Calculated properties

## orthorhombic Sn5C4O in Immm, (001) in-plane biaxial strain of -3%
r²SCAN results
density of states within about 0.2 eV of the Fermi level: 0.127 states/eV per atom
energy relative to the unstrained cell: 26.29 meV/atom
mean in-plane stress, positive in tension: -10.47 GPa

## rhombohedral Y3InAlN5 in R3m
PET-OMat-S (machine-learned potential) results
elastic constant C44: 77.09 GPa
Poisson's ratio (Hill average): 0.306
longitudinal speed of sound in a polycrystal: 6.531 km/s
transverse speed of sound in a polycrystal: 3.452 km/s
elastic Debye temperature: 487.2 K

## monoclinic Co2Rh3Pt2 in C2/m
PBEsol+DMFT results
largest lasting moment of a d shell in the paramagnet: 1.228 μB
largest instantaneous moment of a d shell: 1.810 μB
mass enhancement of the quasiparticles: 2.160

## cubic NaAg2AlF6 in Fm-3m, under 4.5 GPa pressure
GLLB-SC results
remark: doubtful
hole mass (harmonic mean over directions): 3.100 m_e

## orthorhombic RuCo2PtRh2Al6 in Pmm2
PET-OMat-S (machine-learned potential) results
bulk modulus: 183 GPa

## rhombohedral MnPt2Al4 in R-3m
DFT-LDA results
density of states within about 0.2 eV of the Fermi level: 0.682 states/eV per atom
spin polarisation near the Fermi level: -72.33 %
largest spin moment on one atom: 1.729 μB

## monoclinic ZrTa5B6 in C2/m, (001) in-plane biaxial strain of +2%
DFT-LDA results
calculated band gap: 0.00 eV

## monoclinic Bi2WO6 in C2/m, (100) in-plane biaxial strain of -2%
r²SCAN results
lattice constant a: 16.55 Å
lattice constant b: 3.742 Å
lattice constant c: 8.089 Å
density: 9.438 g/cm³
mean distance to the nearest neighbour: 2.044 Å
shortest distance from Bi to its first shell of neighbours: 2.284 Å
experiment: unstrained Bi2WO6 (Pca21): density 9.5 g/cm³

## rhombohedral Fe4NiAl2 in R-3m, under 2 GPa pressure
r²SCAN results
density of states within about 0.2 eV of the Fermi level: 0.527 states/eV per atom
spin polarisation near the Fermi level: -23.07 %
largest spin moment on one atom: 2.466 μB

## Co2Pd3Pt3 in Fmmm
DFT-LDA results
remark: not the ground state
density of states within about 0.4 eV of the Fermi level: 1.653 states/eV per atom
largest spin moment on one atom: 1.959 μB

## alpha-AlH3, under 5 GPa pressure
vdW-DF-C09 results
hole mass (harmonic mean over directions): 0.928 m_e

## C6H4Br2O2S in Pc
r2SCAN+D3(BJ) results
volume: 13.5 Å³ per atom

## rhombohedral ordered In0.75Ga0.25Te0.5Se0.5 in R3m, (0001) in-plane biaxial strain of +1.2%
r2SCAN+D3(BJ) results
volume: 31.7 Å³ per atom

## orthorhombic RuGa2 in Fddd, (001) in-plane biaxial strain of +1%
MS1 results
volume: 14.1 Å³ per atom

## monoclinic Ge3Si4C3 in Cm
GGA-PBEsol results
volume: 14.1 Å³ per atom

## cubic Xe in Im-3m, under 1.5 GPa pressure
HSE06+D3 results
calculated band gap: 7.48 eV
experiment: Xe (solid) at ambient pressure: band gap 9.28 eV (Wannier exciton series limit, exciton absorption spectra)

## cubic Cs3SO4H in P-43m, uniaxially strained by +2% along [111]
r2SCAN+rVV10 results
mean electron mass: 0.52 electron masses

## cubic Mo4NiGaS8 in F-43m
TM results
remark: doubtful: it includes the strain energy of another functional's geometry
energy of formation: -0.79 eV per atom

## rhombohedral RbIF6 in R-3m
r²SCAN results
remark: doubtful
mean electron mass: 2.50 electron masses

## rhombohedral LaZrN2 in R-3m, ε_biax = +2.25% in the (0001) plane, all other strains zero
r²SCAN results
calculated band gap: 0.00 eV

## cubic TiCuFeAl in F-43m
GGA-PBEsol results
bulk modulus: 175 GPa

## tetragonal Ta5Mn4Ni in P4/mmm
r²SCAN results
energy of formation: -0.11 eV per atom

## tetragonal TiPtNiHg in I-4m2
r²SCAN results
volume: 15.2 Å³ per atom

## BaPd3Ni2 in P6/mmm
GGA-PBEsol results
bulk modulus: 124 GPa